Computed values

(110) surface of germanium with every outermost atom terminated by a single hydrogen atom, etch step (*Ge)(*GeH)2GeH + I(g) → (*Ge)(*GeH)2Ge• + HI(g) (I• taking H), periodic slab with a lateral area of 1.36 nm² / r2SCAN+rVV10 / dipole moment change Δμz per cell (z pointing out of the surface, after minus before the step, any volatile product removed): -0.03 e Å
amorphous SiO₂ carrying 2.1 O-bound trimethylsilyl groups and 2.1 OH on each square nanometer, etch step (*O)3Si(OH) + HF(g) + NH3(g) → (*O)2SiF(OH) + *OH + NH3(g) (HF breaking the Si-O back bond, with NH3 as the proton's relay), initial d(Si-O) = 1.60, 1.61, 1.62, 1.65 Å at the reacting Si, 1.61 Å bond broken, cell area 1.45 nm² / r2SCAN+rVV10 (remark: one patch of a glass that a learned potential made; one site of one small amorphous model) / dipole moment change Δμz per cell (z pointing out of the surface, after minus before the step, any volatile product removed): 0.09 e Å
Si(111), with one H on each top Si atom, etch step I2(g) → I (on a further Si) + I (on a further Si), with the surface's Si-Si parted, and Si-H formed (the first reaction of I2 near the Si-Si back bond of (*Si)3SiI), 1.15 nm² cell / r2SCAN+rVV10 / dipole change Δμ per cell along the outward surface normal (adsorbed-product state minus starting surface): -0.32 e Å
bare AlAs(001)-c(4×4)β, reaction PH3(g) → PH2* + H* (dissociative adsorption) at the two atoms of one dimer (bare As and bare As), the dimer sits at the centre of its block, 1.28 nm² lateral cell / r2SCAN+rVV10 / outward dipole moment of the cell at the transition state relative to the unreacted surface: 0.30 e Å / Hirshfeld charge on the reacting P atom in the transition state: 0.03 e / Hirshfeld charge on the reacting H atom in the transition state: -0.01 e
(110) face of GaSb with no preadsorbed species, etch step XeF2(g) → 2 F (each on 1 Ga) + Xe (near the surface, with no covalent bond to it) (XeF2 breaking its Xe-F bond), periodic slab with a lateral area of 1.58 nm² / r2SCAN+rVV10 / dipole change Δμ per cell along the outward surface normal (adsorbed-product state minus starting surface): -0.32 e Å
diamond(111) with one H on each top C atom, etch step (*C)3CH + HCl(g) → (*C)3CCl + H2(g) (HCl replacing H), periodic slab with a lateral area of 0.88 nm² / r2SCAN+rVV10 (remark: the saddle may be that of another motion) / outward dipole moment of the cell at the TS relative to the unreacted surface: -1.37 e Å
β-Si3N4(10-10) with 4.5 NH2 and 4.5 NH per nm², etch step (*N)2SiF2 + HCl(g) → (*N)SiClF2 + *NH (HCl breaking the Si-N back bond; once the site has reacted with 1 HF), 1.32 nm² cell / r2SCAN+rVV10 (remark: the saddle covers only a later part of the step) / outward dipole moment of the cell at the TS relative to the unreacted surface: -0.22 e Å
H-terminated Si₀.₅Ge₀.₅(100)-(2×1) with one H per dimer atom, etch step (*Si)SiH3 + *Ge-H → *Si-*Ge + SiH4(g) (SiH4 leaving, with a neighbour's H; once the site has reacted with 2 H2), Si site with initial bond lengths Si–H 1.48, 1.49, 1.49 Å and Si–Si 2.35 Å, 2.35 Å bond cleaved, 1.22 nm² cell / r2SCAN+rVV10 (remark: may include the relief of strain in an etched pit; one random arrangement of the alloy) / dipole moment change Δμz per cell (z pointing out of the surface, after minus before the step, any volatile product removed): 0.02 e Å
(111) face of Cu₂O with no preadsorbed species, etch step *Cu + *OH + HBr(g) → *Cu-Br + H2O(g) (HBr turning OH into H2O; once the site has reacted with 1 HBr), periodic slab with a lateral area of 1.24 nm² / r2SCAN+rVV10 (remark: the saddle covers only a later part of the step; the surface is metastable, as it has a lower form) / outward dipole moment of the cell at the TS relative to the unreacted surface: 0.23 e Å
AlN(101̄0) with NH₂ and H coadsorbed on all surface Al and N sites, respectively (one per site), reaction N-H* + Si2Cl6 → N-Si(SiCl3)Cl2* + HCl (first ligand exchange; SiCl3 = trichlorosilyl), periodic cell with a 0.93 nm² cross section / r2SCAN+rVV10 / reaction-induced change in the cell's outward surface dipole, with any gaseous byproduct removed, relative to the surface before the step: -0.41 e Å
wurtzite ZnO(0001) fluorinated with 5.6 bridging F nm⁻², etch step *ZnF + *O + HF(g) + H2O(g) → *ZnF-F + *O-H + H2O(g), where F is shared with Zn and Zn (HF splitting its H-F bond over ZnF and O, with H2O as the proton's relay), reactant geometry around one O of the site: r(O-Zn) = 1.94, 2.01, 2.04, 2.05 Å, in-plane cell area 1.08 nm² / r2SCAN+rVV10 (remark: the polar slab has an unscreened field) / dipole moment change Δμz per cell (z pointing out of the surface, after minus before the step, any volatile product removed): -0.06 e Å
otherwise adsorbate-free GaP(110), reaction Cl* + H* → HCl(g) (recombinative desorption) at two top atoms that face each other across a trough (Ga-Cl and P-H), periodic cell with a 1.25 nm² cross section / r2SCAN+rVV10 (remark: the saddle may be that of another motion) / outward dipole moment of the cell at the transition state relative to the unreacted surface: 0.40 e Å